DFT results

surface decomposition of CH2CNH* to CH2CN* + H* on the Al termination of RuAl(100)
functional: harmonic transition-state theory on RPBE//rev-vdW-DF2
log₁₀ of the forward rate constant kf (s⁻¹) at 200 °C: -2.1
log₁₀ of the forward rate constant kf (s⁻¹) at 300 °C: 0.7
log₁₀ of the forward rate constant kf (s⁻¹) at 400 °C: 2.6
log10 of the backward rate constant in site⁻¹ s⁻¹ at 300 °C and unit coverages: 1.9
log10 of the reaction probability per incident gas molecule at 300 °C: -2.9

hole-induced peroxide defect (self-trapped holes, net charge +2) in amorphous In-Ga-Zn oxide of atomic ratio In:Ga:Zn = 10:1:1, charge +2, as a peroxide ion, with O bonded to In at 2.32 Å, In at 2.41 Å, In at 2.49 Å, and O bonded to In at 2.19 Å, In at 2.43 Å, In at 2.45 Å
functional: r2SCAN
remark: a learned potential made the glass; the holes would rather be in the valence band
bond length d(O-O): 1.500 Å
wavenumber of the highest harmonic normal mode of the defect in a frozen host: 821 1/cm
average partial charge of that oxygen from Bader analysis: -0.72 e

thermal ALD of Mo on Mo(110) from MoCl5, then (CH3)3CNH2, doses: 10 Pa for 2 s then 100 Pa for 10 s, with 5 s purges
functional: a mean-field microkinetic model on r²SCAN+rVV10//rev-vdW-DF2 (worse than guessing on published processes)
remark: this model missed its lab check; no growth of Mo, with solid MoCl2 favoured; that may be false, as this functional puts deposition too far uphill
net Mo atom uptake per ALD cycle at 100 °C: 0.00 atoms/nm²
net Mo atom uptake per ALD cycle at 200 °C: 0.00 atoms/nm²
net Mo atom uptake per ALD cycle at 300 °C: 0.00 atoms/nm²
net Mo atom uptake per ALD cycle at 400 °C: 0.00 atoms/nm²

a-InGaZnO4 (cooling rate 3 K/ps), In atom (bonded to 6 O at 2.05 to 2.30 Å), defect-free, melt-quenched sample 4
functional: r2SCAN
remark: such values missed their lab check, which had only other elements; a learned potential made the glass
C_Q (e²qQ/h) of ¹¹⁵In: -110 MHz
quadrupolar asymmetry: 0.88